{"formula": "gaseous RuF4", "xc": "ωB97M-V//ωB97X-D3(BJ)", "ground-state spin multiplicity": 5}
{"formula": "In/Nb-codoped HfO2 in the antipolar Pbca phase, 3.12 cation% In and 3.12 cation% Nb", "case": "stress-free, one quasi-random Hf30InNbO64 cell", "xc": "r2SCAN+rVV10", "effective coordination number of In": 6.8, "mean bond length of In [Å]": 2.203, "effective coordination number of Hf": 6.8, "mean bond length of Hf [Å]": 2.133, "effective coordination number of Nb": 6.6, "mean bond length of Nb [Å]": 2.049}
{"formula": "a-InGaZnO (In:Ga:Zn = 5:1:6)", "case": "Ga atom (bonded to 5 O at 1.86 to 2.14 Å), defect-free, quenched sample 2", "xc": "r2SCAN with semicore states", "remark": "such values missed their lab check; a learned potential made the glass", "quadrupole coupling C_Q of ⁷¹Ga [MHz]": -24.9}
{"formula": "amorphous InGaZnO4 of low density (5.24 g/cm³)", "case": "O atom (of a hydroxyl; neighbours Ga at 2.02 Å (which has 5 O), In at 2.18 Å (5 O); H at 1.002 Å; 1.0 Å from the defect) at interstitial H (charge -1; as a hydroxyl; nearest metals Ga at 2.5 Å, In at 2.6 Å, In at 2.9 Å, Ga at 2.9 Å and In at 3.0 Å)", "xc": "HSE06 on r2SCAN geometries", "remark": "such values missed their lab check; a learned potential made the glass; metals trap two of the electrons, and in HSE06 such forms are almost never as stable as charge +1; includes a lasting rearrangement of the glass; the sign means little, as η is near 1", "quadrupole coupling C_Q of ¹⁷O [MHz]": 4.22, "field-gradient asymmetry η": 0.98}
{"formula": "bare Mo(110) surface", "case": "reaction Mo(CO)6 → Mo(CO)5* + CO* at a full inhibitor layer of 1-octanethiol (bound by OctSH → C8H17S* + ½ H2; 5.9 per nm²), 1.54 nm² cell, gas at 10 Pa", "xc": "transition-state theory on optB88-vdW//r2SCAN+rVV10", "remark": "not checked against measurements; from a constrained structure, not a true saddle; the final products' energy is unknown; the inhibitors move aside, over an unknown barrier; the top may be a constrained point on the way into the layer; with estimated vibrations", "log10 of the net rate per site in s⁻¹, ignoring competing reactions (150 °C)": -76.1, "log10 of the net rate per site in s⁻¹, ignoring competing reactions (250 °C)": -61.7, "log10 of the net rate per site in s⁻¹, ignoring competing reactions (350 °C)": -51.8}
{"formula": "monolayer MoSe2", "case": "etch step Cl2(g) → Cl (held as an anion, near the surface but with no covalent bond to it) + Cl (on 1 Se) (Cl2 breaking its Cl-Cl bond), 1.51 nm² cell", "xc": "rev-vdW-DF2//r2SCAN+rVV10", "remark": "not checked against measurements", "activation barrier (from the adsorbed state) [eV]": 0.94, "transition-state energy (relative to the separated reactants) [eV]": 0.63, "reverse barrier [eV]": 0.23}
{"formula": "β-Si3N4 (0001) surface with NH2 and NH densities of 6.0 and 6.0 nm⁻², respectively", "case": "reaction N-H* + SiH2I2 → N-SiH2I* + HI (first ligand exchange), 1.50 nm² cell", "xc": "ωB97M-V//r2SCAN+rVV10 with a CCSD(T) cluster correction", "remark": "r2SCAN+rVV10 missed its lab check on barriers", "activation barrier (from the adsorbed state) [eV]": 0.23, "transition-state energy (relative to the separated reactants) [eV]": -0.42, "reverse barrier (from the adsorbed products) [eV]": 0.57, "overall barrier (largest rise from any state to a later one, desorption included) [eV]": 0.74}
{"formula": "hexagonal Ru (ruthenium metal)", "sg": "P63/mmc", "case": "under a constant hydrostatic pressure of 8 GPa, in tension along [2-1-10], other stresses relaxed, stress and strain counted from the hydrostatic state", "xc": "DFT (r2SCAN)", "transverse strain (along [0001], at 13.8% tensile strain) [%]": -3.3, "transverse strain (along [0001], at 15% tensile strain) [%]": -3.8}
{"formula": "I-covered RuAl(110) at a coverage of 1.0 I atoms/nm², starting from the clean surface", "case": "removal of one surface atom as Ru(g), 1.00 nm² cell", "xc": "rev-vdW-DF2//r2SCAN+rVV10", "remark": "not checked against measurements; an upper bound; its electronic state is in doubt; r2SCAN+rVV10's magnetism here may be an artefact", "removal energy (at the easiest site found, with any ligands taken from the surface) [eV]": 7.82}
{"formula": "gas-phase EI fragmentation ReO2Cl2 + e⁻ → [ReOCl2]⁺ + O + 2e⁻", "xc": "CCSD(T)//ωB97X-D3(BJ)", "remark": "not checked against measurements; some of this molecule's thresholds have a large triples correction; a ground state's spin is unsure", "thermochemical threshold energy at 0 K [eV]": 14.75}
{"formula": "diffusion of the Co vacancy along the coincidence interface of B20 CoSi(001) with Ti-terminated TiN(111)", "case": "matched at 6:15 surface cells, rotated by 0°, TiN strained by 1.5% and -2.4%", "xc": "DFT (r2SCAN)", "remark": "this method missed its lab check; an idealized interface; the host has moments that may be an artifact; not relaxed in its magnetic state; the interface was relaxed in a higher electronic state", "migration barrier (along [100]) [eV]": 2.77, "migration barrier (along [010]) [eV]": 2.77}
{"formula": "antipolar o-ZrO2 (Pbca) containing 6.25 cation% Si in successively filled adjacent cation layers perpendicular to [010] of the polar phase", "case": "stress-free, Zr30Si2O64 cell", "xc": "HSE06 on r2SCAN+rVV10 geometries", "remark": "not checked against measurements", "energy relative to the polar Pca21 phase [meV per formula unit]": 21.9}
{"formula": "antipolar orthorhombic (Pbca) HfO2 with Zr on 50% of the cation sites", "case": "stress-free, one quasi-random Hf16Zr16O64 cell", "xc": "DFT (PBEsol)", "shortest edge of the pseudocubic cell [Å]": 5.006, "middle edge of the pseudocubic cell [Å]": 5.058, "longest edge of the pseudocubic cell [Å]": 5.233}
{"formula": "cubic Y2O3", "sg": "Ia-3", "case": "Zn on Y's site, on the 24d site with 6 O neighbours at a mean 2.28 Å", "xc": "r2SCAN with HSE06 band edges", "remark": "a further charge may be stable; this method missed its lab check", "highest stable charge [e]": 2}
{"formula": "gas-phase dissociative electron attachment e⁻ + PCl2(SMe) → PCl(SMe)⁻ + Cl", "xc": "r2SCAN-D4//ωB97X-D3(BJ)", "remark": "not checked against measurements", "thermochemical threshold energy at 0 K [eV]": 1.59}
{"formula": "dissociation step *SiHN(CH3)2 → *N(CH3)2 + *SiH on the (111) facet of NiSi terminated by both Ni and Si", "xc": "rev-vdW-DF2", "remark": "this method missed its lab check", "activation barrier from the adsorbed reactant [eV]": 0.20}